DFT results

Calculations on Y3IrSn2 in Pnma with HSE06 hybrid DFT yield a theoretical band-gap energy of 0.0 eV.

Calculations on KMoO2(AsO4) in Pnma with HSE06 hybrid DFT yield a theoretical band-gap energy of 4.3 eV.

Calculations on Na6SrI8 in Fm-3m with HSE06 hybrid DFT yield a theoretical band-gap energy of 4.8 eV.

With HSE06 hybrid DFT, we obtain for ScIn(AsO4)2 in I-4m2 a theoretical band-gap energy of 4.9 eV.